* cubic LaMg2Ca [Fm-3m], titanium on the calcium site (Ti_Ca), 1 in 8: BEEF-vdW (remark: doubtful: it includes the strain energy of another functional's geometry) ΔE_sub 1.29 eV
* Ge2Si [C2221], Bi substituting for Ge (site 2 of 3), 1 in 32: BEEF-vdW (remark: doubtful: it includes the strain energy of another functional's geometry) ΔE_sub 1.22 eV
* tetragonal Hf3Te2 [I4/mmm], cadmium on the hafnium site (Cd_Hf) (10-fold site), 1 in 15: r2SCAN+rVV10 ΔE_sub 1.26 eV
* monoclinic ZrCu2Te3 [C2/m], bromine on the tellurium site (Br_Te) (next to 2 Cu and 2 Zr), 1 in 12: DFT-PBEsol (remark: doubtful: it relaxed to a cell whose proportions differ from the given one's by over 8%) ΔE_sub -0.10 eV